RPBE on rescaled r2SCAN geometries run on RuAl (Pm-3m), free-standing 1.05 nm thick (110) film, 5 atomic layers, with 7.9 F atoms/nm² adsorbed in an ordered layer on the top face, 300 K, current along [001] (remark: not checked against measurements; functionals differ widely on its moments) finished: ballistic-limit G/W (chemical potential shift Δμ = -0.2 eV) = 16.9 G₀/nm, ballistic-limit G/W (chemical potential shift Δμ = -0.1 eV) = 15.7 G₀/nm, ballistic-limit G/W (chemical potential shift Δμ = +0.1 eV) = 12.9 G₀/nm, ballistic-limit G/W (chemical potential shift Δμ = +0.2 eV) = 12.3 G₀/nm
PBEsol on rescaled r2SCAN geometries run on CoSi (P2₁3, No. 198), unsupported 0.62-nm-thick nanosheet with (110) faces, made, 12 layers of atoms, both sides ending in Si and cut 0.58 Å out from the next Co/Si plane, temperature 300 K, conduction along [11̄0] (remark: not checked against measurements; functionals differ widely on its moments) finished: width-normalized ballistic conductance = 3.15 G₀/nm, area-specific ballistic conductance G_bal/A = 0.394 ×10¹⁵ S/m², ballistic conductance per area normalized to the bulk value = 5.18, conductivity relative to bulk at the same constant relaxation time = 5.51, ratio of majority-spin to total ballistic conductance = 71 %
RPBE on rescaled r2SCAN geometries run on CoSi₂ (Fm3̄m, No. 225), unsupported 0.75-nm-thick nanosheet with (110) faces, made, slab of 4 atomic layers, ordered Cl adlayer (5 atoms/nm²) on the top surface, 300 K, transport along [001] (remark: not checked against measurements) finished: ballistic-limit G/W (chemical potential shift Δμ = -0.2 eV) = 4.03 G₀/nm, ballistic-limit G/W (chemical potential shift Δμ = -0.1 eV) = 3.96 G₀/nm, ballistic-limit G/W (chemical potential shift Δμ = +0.1 eV) = 3.19 G₀/nm, ballistic-limit G/W (chemical potential shift Δμ = +0.2 eV) = 3.34 G₀/nm
PBEsol on rescaled r2SCAN geometries run on Ir (Fm3̄m, No. 225), unsupported 0.68-nm-thick nanosheet with (110) faces, made, slab of 5 atomic layers, ordered F adlayer (9.5 atoms/nm²) on the top surface, 300 K, transport along [001] (remark: not checked against measurements; functionals differ widely on its moments) finished: ballistic-limit G/W (chemical potential shift Δμ = -0.2 eV) = 9.00 G₀/nm, ballistic-limit G/W (chemical potential shift Δμ = -0.1 eV) = 9.23 G₀/nm, ballistic-limit G/W (chemical potential shift Δμ = +0.1 eV) = 8.37 G₀/nm, ballistic-limit G/W (chemical potential shift Δμ = +0.2 eV) = 8.14 G₀/nm
r2SCAN meta-GGA run on W (Im3̄m, No. 229), unsupported 0.67-nm-thick nanosheet with (110) faces, made, slab of 3 atomic layers, ordered Cl adlayer (7 atoms/nm²) on the top surface, 300 K, transport along [001] (remark: not checked against measurements; the adsorbed atoms are so close that they probably repel and overlap) finished: width-normalized ballistic conductance = 8.50 G₀/nm, area-specific ballistic conductance G_bal/A = 0.979 ×10¹⁵ S/m², ballistic conductance per area normalized to the bulk value = 1.12, conductivity relative to bulk at the same constant relaxation time = 0.647, ballistic conductance ratio G/G_clean (same crystallographic direction) = 0.770
PBEsol on rescaled r2SCAN geometries run on NiAl (Pm3̄m, No. 221), unsupported 3-nm-thick nanosheet with (100) faces, made, 21-atomic-layer slab, Al termination on both surfaces, 300 K, current ∥ [010] (remark: not checked against measurements) finished: ballistic-limit G/W (chemical potential shift Δμ = -0.2 eV) = 38.7 G₀/nm, ballistic-limit G/W (chemical potential shift Δμ = -0.1 eV) = 38.5 G₀/nm, ballistic-limit G/W (chemical potential shift Δμ = +0.1 eV) = 38.8 G₀/nm, ballistic-limit G/W (chemical potential shift Δμ = +0.2 eV) = 38.4 G₀/nm
RPBE on rescaled r2SCAN geometries run on Al₃Sc (Pm3̄m, No. 221), unsupported 1.18-nm-thick nanosheet with (111) faces, made, slab of 5 atomic layers, ordered Cl adlayer (3.5 atoms/nm²) on the top surface, 300 K, transport along [12̄1] (remark: not checked against measurements) finished: ballistic-limit G/W (chemical potential shift Δμ = -0.2 eV) = 5.54 G₀/nm, ballistic-limit G/W (chemical potential shift Δμ = -0.1 eV) = 4.04 G₀/nm, ballistic-limit G/W (chemical potential shift Δμ = +0.1 eV) = 4.27 G₀/nm, ballistic-limit G/W (chemical potential shift Δμ = +0.2 eV) = 4.84 G₀/nm
PBEsol on rescaled r2SCAN geometries run on Os (P6₃/mmc, No. 194), unsupported 1.51-nm-thick nanosheet with (0001) faces, made, 7-atomic-layer film with current flowing along [112̄0] at 300 K (remark: not checked against measurements) finished: width-normalized ballistic conductance = 26.7 G₀/nm, area-specific ballistic conductance G_bal/A = 1.38 ×10¹⁵ S/m², ballistic conductance per area normalized to the bulk value = 1.16, conductivity relative to bulk at the same constant relaxation time = 1.03
PBEsol on rescaled r2SCAN geometries run on MoP (P6̄m2, No. 187), unsupported 0.65-nm-thick nanosheet with (112̄0) faces, made, 4-atomic-layer film with current flowing along [0001] at 300 K (remark: not checked against measurements) finished: width-normalized ballistic conductance = 5.63 G₀/nm, area-specific ballistic conductance G_bal/A = 0.679 ×10¹⁵ S/m², ballistic conductance per area normalized to the bulk value = 0.895, conductivity relative to bulk at the same constant relaxation time = 0.435
r2SCAN meta-GGA run on NiSi (Pnma, No. 62), unsupported 1.84-nm-thick nanosheet with (010) faces, made, 11-atomic-layer film with current flowing along [100] at 300 K (remark: not checked against measurements) finished: ballistic-limit G/W (chemical potential shift Δμ = -0.2 eV) = 12.6 G₀/nm, ballistic-limit G/W (chemical potential shift Δμ = -0.1 eV) = 13.3 G₀/nm, ballistic-limit G/W (chemical potential shift Δμ = +0.1 eV) = 14.1 G₀/nm, ballistic-limit G/W (chemical potential shift Δμ = +0.2 eV) = 14.1 G₀/nm
r2SCAN meta-GGA run on Au (Fm3̄m, No. 225), unsupported 0.71-nm-thick nanosheet with (111) faces, made, 3-atomic-layer film with current flowing along [12̄1] at 300 K (remark: not checked against measurements) finished: width-normalized ballistic conductance = 8.29 G₀/nm, area-specific ballistic conductance G_bal/A = 0.898 ×10¹⁵ S/m², ballistic conductance per area normalized to the bulk value = 1.04, conductivity relative to bulk at the same constant relaxation time = 1.06
RPBE on rescaled r2SCAN geometries run on RhAl (Pm3̄m, No. 221), unsupported 1.05-nm-thick nanosheet with (110) faces, made, 5-atomic-layer film with current flowing along [11̄0] at 300 K (remark: not checked against measurements) finished: ballistic-limit G/W (chemical potential shift Δμ = -0.2 eV) = 6.04 G₀/nm, ballistic-limit G/W (chemical potential shift Δμ = -0.1 eV) = 5.63 G₀/nm, ballistic-limit G/W (chemical potential shift Δμ = +0.1 eV) = 5.36 G₀/nm, ballistic-limit G/W (chemical potential shift Δμ = +0.2 eV) = 6.52 G₀/nm
r2SCAN on rescaled PBEsol geometries run on CoAl (Pm-3m), free-standing 1.2 nm thick (110) film, 6 atomic layers, with 8.9 Cl atoms/nm² adsorbed in an ordered layer on the top face, 300 K, current along [1-10] (remark: not checked against measurements; the adsorbed atoms are so close that they probably repel and overlap) finished: width-normalized ballistic conductance = 5.26 G₀/nm, area-specific ballistic conductance G_bal/A = 0.340 ×10¹⁵ S/m², ballistic conductance per area normalized to the bulk value = 0.897, conductivity relative to bulk at the same constant relaxation time = 0.498, ballistic conductance ratio G/G_clean (same crystallographic direction) = 0.801
r2SCAN meta-GGA run on NiSi₂ (Fm3̄m, No. 225), unsupported 0.31-nm-thick nanosheet with (111) faces, made, 3-atomic-layer slab, both surfaces Si-terminated, unrelaxed spacing of 0.78 Å to the subsurface Ni layer, T = 300 K, transport along [12̄1] (remark: not checked against measurements) finished: ballistic-limit G/W (chemical potential shift Δμ = -0.2 eV) = 2.73 G₀/nm, ballistic-limit G/W (chemical potential shift Δμ = -0.1 eV) = 3.53 G₀/nm, ballistic-limit G/W (chemical potential shift Δμ = +0.1 eV) = 4.47 G₀/nm, ballistic-limit G/W (chemical potential shift Δμ = +0.2 eV) = 4.41 G₀/nm
r2SCAN meta-GGA run on Al3Ti (I4/mmm), free-standing 0.64 nm thick (001) film, D022 structure, 3 atomic layers, both faces Al-terminated, 300 K, current along [010] (remark: not checked against measurements) finished: ballistic-limit G/W (chemical potential shift Δμ = -0.2 eV) = 2.83 G₀/nm, ballistic-limit G/W (chemical potential shift Δμ = -0.1 eV) = 3.97 G₀/nm, ballistic-limit G/W (chemical potential shift Δμ = +0.1 eV) = 6.21 G₀/nm, ballistic-limit G/W (chemical potential shift Δμ = +0.2 eV) = 6.00 G₀/nm
PBEsol on rescaled r2SCAN geometries run on Pd2Si (P-62m), free-standing 0.55 nm thick (0001) film, 3 atomic layers, both faces Pd/Si-terminated and cut 1.75 Å above the next Pd/Si layer, 300 K, current along [1-100] (remark: not checked against measurements) finished: width-normalized ballistic conductance = 5.05 G₀/nm, area-specific ballistic conductance G_bal/A = 0.722 ×10¹⁵ S/m², ballistic conductance per area normalized to the bulk value = 2.09, conductivity relative to bulk at the same constant relaxation time = 1.35
PBEsol on rescaled r2SCAN geometries run on TiSi₂ (Fddd, No. 70), unsupported 2.34-nm-thick nanosheet with (001) faces, made, 11-atomic-layer slab, current in the [11̄0] direction at 300 K, axes chosen so that a < b < c (remark: not checked against measurements) finished: ballistic-limit G/W (chemical potential shift Δμ = -0.2 eV) = 14.5 G₀/nm, ballistic-limit G/W (chemical potential shift Δμ = -0.1 eV) = 13.1 G₀/nm, ballistic-limit G/W (chemical potential shift Δμ = +0.1 eV) = 12.4 G₀/nm, ballistic-limit G/W (chemical potential shift Δμ = +0.2 eV) = 13.7 G₀/nm
r2SCAN meta-GGA run on ZrN (Fm3̄m, No. 225), unsupported 0.92-nm-thick nanosheet with (100) faces, made, 4-atomic-layer film with current flowing along [001] at 300 K (remark: not checked against measurements) finished: width-normalized ballistic conductance = 11.2 G₀/nm, area-specific ballistic conductance G_bal/A = 0.947 ×10¹⁵ S/m², ballistic conductance per area normalized to the bulk value = 0.902, conductivity relative to bulk at the same constant relaxation time = 0.767
PBEsol on rescaled r2SCAN geometries run on Al (Fm-3m), free-standing 0.69 nm thick (111) film, 3 atomic layers, with 7.3 O atoms/nm² adsorbed in an ordered layer on the top face, 300 K, current along [1-21] (remark: not checked against measurements) finished: width-normalized ballistic conductance = 6.49 G₀/nm, area-specific ballistic conductance G_bal/A = 0.722 ×10¹⁵ S/m², ballistic conductance per area normalized to the bulk value = 0.482, conductivity relative to bulk at the same constant relaxation time = 0.276, ballistic conductance ratio G/G_clean (same crystallographic direction) = 0.571
PBEsol + non-self-consistent spin-orbit coupling on rescaled r2SCAN geometries run on IrAl (Pm3̄m, No. 221), unsupported 1.91-nm-thick nanosheet with (110) faces, made, 9-atomic-layer film with current flowing along [11̄0] at 300 K (remark: not checked against measurements) finished: width-normalized ballistic conductance = 6.15 G₀/nm, area-specific ballistic conductance G_bal/A = 0.250 ×10¹⁵ S/m², ballistic conductance per area normalized to the bulk value = 0.817, conductivity relative to bulk at the same constant relaxation time = 0.622
RPBE on rescaled r2SCAN geometries run on CuAl2 (I4/mcm), free-standing 0.75 nm thick (101) film, 12 atomic layers, both faces Al-terminated and cut 0.34 Å above the next Cu layer, 300 K, current along [010] (remark: not checked against measurements) finished: width-normalized ballistic conductance = 6.54 G₀/nm, area-specific ballistic conductance G_bal/A = 0.664 ×10¹⁵ S/m², ballistic conductance per area normalized to the bulk value = 0.704, conductivity relative to bulk at the same constant relaxation time = 0.476
RPBE on rescaled r2SCAN geometries run on Mo (Im3̄m, No. 229), unsupported 0.63-nm-thick nanosheet with (100) faces, made, slab of 4 atomic layers, ordered F adlayer (10.1 atoms/nm²) on the top surface, 300 K, transport along [001] (remark: not checked against measurements) finished: ballistic-limit G/W (chemical potential shift Δμ = -0.2 eV) = 8.04 G₀/nm, ballistic-limit G/W (chemical potential shift Δμ = -0.1 eV) = 7.26 G₀/nm, ballistic-limit G/W (chemical potential shift Δμ = +0.1 eV) = 6.90 G₀/nm, ballistic-limit G/W (chemical potential shift Δμ = +0.2 eV) = 6.95 G₀/nm
RPBE on rescaled r2SCAN geometries run on Cu (Fm3̄m, No. 225), unsupported 0.54-nm-thick nanosheet with (100) faces, made, 3-atomic-layer film with current flowing along [001] at 300 K (remark: not checked against measurements) finished: width-normalized ballistic conductance = 8.31 G₀/nm, area-specific ballistic conductance G_bal/A = 1.17 ×10¹⁵ S/m², ballistic conductance per area normalized to the bulk value = 1.11, conductivity relative to bulk at the same constant relaxation time = 1.06
r2SCAN meta-GGA run on MoSi2 (I4/mmm), free-standing 1.95 nm thick (001) film, 15 atomic layers, both faces Si-terminated and cut 1.29 Å above the next Mo layer, 300 K, current along [010] (remark: not checked against measurements) finished: ballistic-limit G/W (chemical potential shift Δμ = -0.2 eV) = 5.86 G₀/nm, ballistic-limit G/W (chemical potential shift Δμ = -0.1 eV) = 4.87 G₀/nm, ballistic-limit G/W (chemical potential shift Δμ = +0.1 eV) = 5.12 G₀/nm, ballistic-limit G/W (chemical potential shift Δμ = +0.2 eV) = 5.69 G₀/nm
RPBE on rescaled r2SCAN geometries run on Ta (Im-3m), free-standing 0.48 nm thick (111) film, 5 atomic layers, 300 K, current along [10-1] (remark: not checked against measurements; functionals differ widely on its moments) finished: ballistic-limit G/W (chemical potential shift Δμ = -0.2 eV) = 4.73 G₀/nm, ballistic-limit G/W (chemical potential shift Δμ = -0.1 eV) = 4.11 G₀/nm, ballistic-limit G/W (chemical potential shift Δμ = +0.1 eV) = 4.95 G₀/nm, ballistic-limit G/W (chemical potential shift Δμ = +0.2 eV) = 4.81 G₀/nm
r2SCAN on rescaled PBEsol geometries run on Co (Fm3̄m, No. 225), unsupported 0.52-nm-thick nanosheet with (100) faces, made, 3-atomic-layer film with current flowing along [011] at 300 K (remark: not checked against measurements) finished: width-normalized ballistic conductance = 7.97 G₀/nm, area-specific ballistic conductance G_bal/A = 1.17 ×10¹⁵ S/m², ballistic conductance per area normalized to the bulk value = 0.902, conductivity relative to bulk at the same constant relaxation time = 1.01, ratio of majority-spin to total ballistic conductance = 56 %
RPBE on rescaled r2SCAN geometries run on PtAl (P213), free-standing 0.56 nm thick (111) film, 8 atomic layers, unlike faces with the top one Pt-terminated and cut 0.87 Å above the next Al layer, 300 K, current along [1-21] (remark: not checked against measurements) finished: ballistic-limit G/W (chemical potential shift Δμ = -0.2 eV) = 3.54 G₀/nm, ballistic-limit G/W (chemical potential shift Δμ = -0.1 eV) = 3.83 G₀/nm, ballistic-limit G/W (chemical potential shift Δμ = +0.1 eV) = 2.41 G₀/nm, ballistic-limit G/W (chemical potential shift Δμ = +0.2 eV) = 2.59 G₀/nm
r2SCAN meta-GGA run on Ru (P63/mmc), free-standing 1.07 nm thick (0001) film, 5 atomic layers, with 7.9 F atoms/nm² adsorbed in an ordered layer on the top face, 300 K, current along [11-20] (remark: not checked against measurements) finished: width-normalized ballistic conductance = 19.3 G₀/nm, area-specific ballistic conductance G_bal/A = 1.40 ×10¹⁵ S/m², ballistic conductance per area normalized to the bulk value = 0.960, conductivity relative to bulk at the same constant relaxation time = 0.705, ballistic conductance ratio G/G_clean (same crystallographic direction) = 0.792